First-principles data

Formula, Symmetry, Theory, Result
CaPd2O4, I41/a, DFT-r2SCAN, electronic density of states near the Fermi level (within about 0.4 eV) 0.716 states/eV per atom
KCdBi, P4/nmm, DFT-r2SCAN, elastic modulus C13 13.28 GPa; elastic modulus C33 31.72 GPa; ν (Hill average) 0.287; polycrystalline longitudinal sound velocity 2.492 km/s; v_t (polycrystal) 1.361 km/s; Debye temperature Θ_D from the average sound velocity 139.5 K